DFT (r2SCAN) gives PdYbGe2 in Immm a plasma energy of 2.76 eV, an rms Fermi velocity ⟨v_F²⟩^(1/2) of 3.23 ×10⁵ m/s, a resistivity–mean free path product (ρλ) of 22.7 ×10⁻¹⁶ Ω m², a lowest plasma frequency ω_p of 1.85 eV, a maximum plasma energy ħω_p of 3.79 eV and a resistivity–mean free path product along the best axis of 12.6 ×10⁻¹⁶ Ω m². DFT (r2SCAN) predicts that GaPtSi in F-43m has a plasma energy of 7.39 eV, an rms Fermi velocity ⟨v_F²⟩^(1/2) of 10.2 ×10⁵ m/s and a resistivity–mean free path product (ρλ) of 9.80 ×10⁻¹⁶ Ω m². DFT (r2SCAN) predicts that ScCo2Sn2 in Pmmn has a plasma energy of 1.92 eV, an rms Fermi velocity ⟨v_F²⟩^(1/2) of 2.02 ×10⁵ m/s, a resistivity–mean free path product (ρλ) of 31.8 ×10⁻¹⁶ Ω m², a lowest plasma frequency ω_p of 1.55 eV, a maximum plasma energy ħω_p of 2.27 eV and a resistivity–mean free path product along the best axis of 24.6 ×10⁻¹⁶ Ω m². DFT (r2SCAN) gives Rh5PtTe8 in F-43m a plasma energy of 2.25 eV, an rms Fermi velocity ⟨v_F²⟩^(1/2) of 2.80 ×10⁵ m/s and a resistivity–mean free path product (ρλ) of 32.5 ×10⁻¹⁶ Ω m². r2SCAN+rVV10 predicts that La6Ge2Bi3Te in C2/m has a plasma energy of 2.36 eV, an rms Fermi velocity ⟨v_F²⟩^(1/2) of 3.82 ×10⁵ m/s, a resistivity–mean free path product (ρλ) of 36.2 ×10⁻¹⁶ Ω m², a lowest plasma frequency ω_p of 1.91 eV, a maximum plasma energy ħω_p of 2.56 eV and a resistivity–mean free path product along the best axis of 31.8 ×10⁻¹⁶ Ω m². DFT (r2SCAN) predicts that Sr2CaAlGe2 in Ibam has a plasma energy of 1.88 eV, an rms Fermi velocity ⟨v_F²⟩^(1/2) of 3.30 ×10⁵ m/s, a resistivity–mean free path product (ρλ) of 49.2 ×10⁻¹⁶ Ω m², a lowest plasma frequency ω_p of 1.50 eV, a maximum plasma energy ħω_p of 2.17 eV and a resistivity–mean free path product along the best axis of 37.7 ×10⁻¹⁶ Ω m². DFT (r2SCAN) gives NbPdBa2O6 in Fm-3m a plasma energy of 2.67 eV, an rms Fermi velocity ⟨v_F²⟩^(1/2) of 5.48 ×10⁵ m/s and a resistivity–mean free path product (ρλ) of 38.1 ×10⁻¹⁶ Ω m². DFT (r2SCAN) predicts that Mg11LaLi in C2/m has a plasma energy of 3.72 eV, an rms Fermi velocity ⟨v_F²⟩^(1/2) of 5.64 ×10⁵ m/s, a resistivity–mean free path product (ρλ) of 21.9 ×10⁻¹⁶ Ω m², a lowest plasma frequency ω_p of 2.98 eV, a maximum plasma energy ħω_p of 4.68 eV and a resistivity–mean free path product along the best axis of 14.6 ×10⁻¹⁶ Ω m². r2SCAN+rVV10 gives NbTe2 (niobium ditelluride) in Fmm2 a plasma energy of 1.56 eV, an rms Fermi velocity ⟨v_F²⟩^(1/2) of 2.58 ×10⁵ m/s, a resistivity–mean free path product (ρλ) of 56.1 ×10⁻¹⁶ Ω m², a lowest plasma frequency ω_p of 0.94 eV, a maximum plasma energy ħω_p of 1.82 eV and a resistivity–mean free path product along the best axis of 39.7 ×10⁻¹⁶ Ω m². r2SCAN+U predicts that Cu3Ni2RhO6 in C2/m has a plasma energy of 1.98 eV, an rms Fermi velocity ⟨v_F²⟩^(1/2) of 2.01 ×10⁵ m/s, a resistivity–mean free path product (ρλ) of 27.0 ×10⁻¹⁶ Ω m², a lowest plasma frequency ω_p of 1.76 eV, a maximum plasma energy ħω_p of 2.16 eV and a resistivity–mean free path product along the best axis of 23.6 ×10⁻¹⁶ Ω m². DFT (r2SCAN) predicts that Rh4Ba2Ge5 in Cmcm has a plasma energy of 0.97 eV, an rms Fermi velocity ⟨v_F²⟩^(1/2) of 1.84 ×10⁵ m/s, a resistivity–mean free path product (ρλ) of 115 ×10⁻¹⁶ Ω m², a lowest plasma frequency ω_p of 0.88 eV, a maximum plasma energy ħω_p of 1.09 eV and a resistivity–mean free path product along the best axis of 96.4 ×10⁻¹⁶ Ω m². DFT (r2SCAN) predicts that Mo4Nb3 in I4/mmm has a plasma energy of 7.37 eV, an rms Fermi velocity ⟨v_F²⟩^(1/2) of 7.93 ×10⁵ m/s, a resistivity–mean free path product (ρλ) of 7.65 ×10⁻¹⁶ Ω m², a lowest plasma frequency ω_p of 6.83 eV, a maximum plasma energy ħω_p of 7.62 eV and a resistivity–mean free path product along the best axis of 7.17 ×10⁻¹⁶ Ω m². DFT (r2SCAN) gives Ga2Pd4LaCa in P-6m2 a plasma energy of 5.12 eV, an rms Fermi velocity ⟨v_F²⟩^(1/2) of 6.59 ×10⁵ m/s, a resistivity–mean free path product (ρλ) of 13.0 ×10⁻¹⁶ Ω m², a lowest plasma frequency ω_p of 4.23 eV, a maximum plasma energy ħω_p of 5.51 eV and a resistivity–mean free path product along the best axis of 11.3 ×10⁻¹⁶ Ω m². DFT (r2SCAN) predicts that CuCaBa3 in Pm-3m has a plasma energy of 2.38 eV, an rms Fermi velocity ⟨v_F²⟩^(1/2) of 3.83 ×10⁵ m/s and a resistivity–mean free path product (ρλ) of 34.8 ×10⁻¹⁶ Ω m². DFT (r2SCAN) predicts that FeMnZrP2 in I-4m2 has a plasma energy of 3.79 eV, an rms Fermi velocity ⟨v_F²⟩^(1/2) of 3.60 ×10⁵ m/s, a resistivity–mean free path product (ρλ) of 13.5 ×10⁻¹⁶ Ω m², a lowest plasma frequency ω_p of 3.37 eV, a maximum plasma energy ħω_p of 4.51 eV and a resistivity–mean free path product along the best axis of 10.8 ×10⁻¹⁶ Ω m². DFT (r2SCAN) gives Cr2PrB6 in Immm a plasma energy of 2.86 eV, an rms Fermi velocity ⟨v_F²⟩^(1/2) of 3.00 ×10⁵ m/s, a resistivity–mean free path product (ρλ) of 19.9 ×10⁻¹⁶ Ω m², a lowest plasma frequency ω_p of 2.46 eV, a maximum plasma energy ħω_p of 3.25 eV and a resistivity–mean free path product along the best axis of 15.7 ×10⁻¹⁶ Ω m². DFT (r2SCAN) gives CoHfScSi2 in C2/m a plasma energy of 2.58 eV, an rms Fermi velocity ⟨v_F²⟩^(1/2) of 3.19 ×10⁵ m/s, a resistivity–mean free path product (ρλ) of 25.4 ×10⁻¹⁶ Ω m², a lowest plasma frequency ω_p of 1.93 eV, a maximum plasma energy ħω_p of 3.10 eV and a resistivity–mean free path product along the best axis of 18.7 ×10⁻¹⁶ Ω m². DFT (r2SCAN) gives InCuTiMg in P4mm a plasma energy of 4.10 eV, an rms Fermi velocity ⟨v_F²⟩^(1/2) of 5.22 ×10⁵ m/s, a resistivity–mean free path product (ρλ) of 16.5 ×10⁻¹⁶ Ω m², a lowest plasma frequency ω_p of 3.40 eV, a maximum plasma energy ħω_p of 4.41 eV and a resistivity–mean free path product along the best axis of 14.5 ×10⁻¹⁶ Ω m². DFT (r2SCAN) gives Sn2Ga3In2 in P-1 a plasma energy of 5.88 eV, an rms Fermi velocity ⟨v_F²⟩^(1/2) of 9.66 ×10⁵ m/s, a resistivity–mean free path product (ρλ) of 14.9 ×10⁻¹⁶ Ω m², a lowest plasma frequency ω_p of 4.67 eV, a maximum plasma energy ħω_p of 7.35 eV and a resistivity–mean free path product along the best axis of 10.4 ×10⁻¹⁶ Ω m². r2SCAN+U predicts that RhFeTl2O6 in R3 has a plasma energy of 0.33 eV, an rms Fermi velocity ⟨v_F²⟩^(1/2) of 1.61 ×10⁵ m/s, a resistivity–mean free path product (ρλ) of 932 ×10⁻¹⁶ Ω m², a lowest plasma frequency ω_p of 0.32 eV, a maximum plasma energy ħω_p of 0.35 eV and a resistivity–mean free path product along the best axis of 874 ×10⁻¹⁶ Ω m². DFT (r2SCAN) gives Ca3Zn3Ga2 in Cmcm a plasma energy of 3.55 eV, an rms Fermi velocity ⟨v_F²⟩^(1/2) of 4.48 ×10⁵ m/s, a resistivity–mean free path product (ρλ) of 19.3 ×10⁻¹⁶ Ω m², a lowest plasma frequency ω_p of 2.51 eV, a maximum plasma energy ħω_p of 4.22 eV and a resistivity–mean free path product along the best axis of 13.4 ×10⁻¹⁶ Ω m². DFT (r2SCAN) gives Pd3HfMg2 in Cmmm a plasma energy of 5.29 eV, an rms Fermi velocity ⟨v_F²⟩^(1/2) of 6.65 ×10⁵ m/s, a resistivity–mean free path product (ρλ) of 12.7 ×10⁻¹⁶ Ω m², a lowest plasma frequency ω_p of 3.65 eV, a maximum plasma energy ħω_p of 6.38 eV and a resistivity–mean free path product along the best axis of 9.10 ×10⁻¹⁶ Ω m². DFT (r2SCAN) predicts that NbTiAs2 in P-3m1 has a plasma energy of 2.25 eV, an rms Fermi velocity ⟨v_F²⟩^(1/2) of 2.81 ×10⁵ m/s, a resistivity–mean free path product (ρλ) of 30.7 ×10⁻¹⁶ Ω m², a lowest plasma frequency ω_p of 1.42 eV, a maximum plasma energy ħω_p of 2.56 eV and a resistivity–mean free path product along the best axis of 24.5 ×10⁻¹⁶ Ω m². DFT (r2SCAN) gives Ru2GaB2 in I4/mmm a plasma energy of 4.78 eV, an rms Fermi velocity ⟨v_F²⟩^(1/2) of 5.00 ×10⁵ m/s, a resistivity–mean free path product (ρλ) of 12.2 ×10⁻¹⁶ Ω m², a lowest plasma frequency ω_p of 1.53 eV, a maximum plasma energy ħω_p of 5.75 eV and a resistivity–mean free path product along the best axis of 8.89 ×10⁻¹⁶ Ω m².